DFT results

Within r2SCAN, La4CoRu [P21/c] is found to have a L* of 79, a color coordinate a* of 1, a b* value of 2 and a chroma (C*ab) of 2.
Pd12In3Sn [P4/mmm] was studied in r2SCAN, where its L* equals 85, its color coordinate a* equals 1, its b* value equals 4 and its chroma (C*ab) equals 4.
SnNiY2 [P2_1/m] was studied in r2SCAN, where its L* equals 77, its color coordinate a* equals -1, its b* value equals 10 and its chroma (C*ab) equals 10.
ZnRh3Ca2Ge4 [P-4m2] was studied in r2SCAN, where its L* equals 78, its color coordinate a* equals 4, its b* value equals 9 and its chroma (C*ab) equals 10.
Within r2SCAN, Al2Ni8Sb [C2/m] is found to have a L* of 80, a color coordinate a* of 0.00, a b* value of 10 and a chroma (C*ab) of 10.
Rh7Yb4Sb6 [Im-3m] was studied in r2SCAN, where its L* equals 77, its color coordinate a* equals -2, its b* value equals 4 and its chroma (C*ab) equals 5.
Within r2SCAN, ordered Hf0.5Zr1.5Sb [P-4m2] is found to have a L* of 77, a color coordinate a* of 0.00, a b* value of 1 and a chroma (C*ab) of 1.
PtBaP2 [P2/m] was studied in r2SCAN, where its L* equals 69, its color coordinate a* equals 5, its b* value equals 2 and its chroma (C*ab) equals 5.
Within r2SCAN+U, FeNi2O4 [Fd-3m] is found to have a L* of 51, a color coordinate a* of -9, a b* value of 3 and a chroma (C*ab) of 9.
ZnCuLa [Pmma] was studied in r2SCAN, where its L* equals 84, its color coordinate a* equals 0.00, its b* value equals 13 and its chroma (C*ab) equals 13.
Within r2SCAN, Li3Pd3Zn2 [R3m] is found to have a L* of 82, a color coordinate a* of 2, a b* value of 3 and a chroma (C*ab) of 4.
Within r2SCAN+rVV10, HfPoS [P3m1] is found to have a L* of 63, a color coordinate a* of 11, a b* value of 4 and a chroma (C*ab) of 12.
CuPt2Ge [Fmmm] was studied in r2SCAN, where its L* equals 78, its color coordinate a* equals 0.00, its b* value equals -1 and its chroma (C*ab) equals 1.
Within r2SCAN, Mg4Sr2Ge3Si [P-4m2] is found to have a L* of 69, a color coordinate a* of -3, a b* value of -11 and a chroma (C*ab) of 11.
Within r2SCAN, Sn4PtRhSr2 [Amm2] is found to have a L* of 71, a color coordinate a* of 0.00, a b* value of -1 and a chroma (C*ab) of 1.
Within r2SCAN, Mo3V2Ta [P4/mmm] is found to have a L* of 81, a color coordinate a* of -2, a b* value of 1 and a chroma (C*ab) of 2.
Mg4YLa [F-43m] was studied in r2SCAN, where its L* equals 82, its color coordinate a* equals -2, its b* value equals 2 and its chroma (C*ab) equals 3.
Within r2SCAN, Ag2Ca3Ge4 [C2/m] is found to have a L* of 71, a color coordinate a* of 3, a b* value of -2 and a chroma (C*ab) of 4.
Within r2SCAN, Mo5Ta [Cmmm] is found to have a L* of 81, a color coordinate a* of 0.00, a b* value of -1 and a chroma (C*ab) of 1.
LuIr2 [Fd-3m] was studied in r2SCAN, where its L* equals 85, its color coordinate a* equals 0.00, its b* value equals 0.00 and its chroma (C*ab) equals 1.
Sn6AsTe3S2 [C2/m] was studied in r2SCAN+rVV10, where its L* equals 86, its color coordinate a* equals 0.00, its b* value equals 1 and its chroma (C*ab) equals 1.
Within r2SCAN, Au2CaSb [Fm-3m] is found to have a L* of 83, a color coordinate a* of 7, a b* value of 7 and a chroma (C*ab) of 10.
Y8Ge3AsTe3 [R-3m] was studied in r2SCAN+rVV10, where its L* equals 66, its color coordinate a* equals 5, its b* value equals 2 and its chroma (C*ab) equals 6.
Within r2SCAN, AuCuMn [I4mm] is found to have a L* of 73, a color coordinate a* of -1, a b* value of 2 and a chroma (C*ab) of 3.
Within r2SCAN, Rh2YbSiP [I4mm] is found to have a L* of 75, a color coordinate a* of 1, a b* value of 7 and a chroma (C*ab) of 7.
Ru2LaB6 [Immm] was studied in r2SCAN, where its L* equals 77, its color coordinate a* equals -2, its b* value equals 10 and its chroma (C*ab) equals 10.
Within r2SCAN, CaScPd2As2 [P63/mmc] is found to have a L* of 68, a color coordinate a* of 0.00, a b* value of -3 and a chroma (C*ab) of 3.
Within r2SCAN, Zn2Pd5As [Pbam] is found to have a L* of 81, a color coordinate a* of -2, a b* value of 6 and a chroma (C*ab) of 6.
Au4Sn2GeBi [I4/mmm] was studied in r2SCAN, where its L* equals 93, its color coordinate a* equals -1, its b* value equals -2 and its chroma (C*ab) equals 2.
ordered W0.5Mo0.5 [Fd-3m] was studied in r2SCAN, where its L* equals 80, its color coordinate a* equals 1, its b* value equals 1 and its chroma (C*ab) equals 1.
Bi2AgTeS3 [R-3m] was studied in r2SCAN+rVV10, where its L* equals 68, its color coordinate a* equals -2, its b* value equals -4 and its chroma (C*ab) equals 5.
Within r2SCAN, Pt6RhNi [P4/mmm] is found to have a L* of 89, a color coordinate a* of -1, a b* value of 2 and a chroma (C*ab) of 2.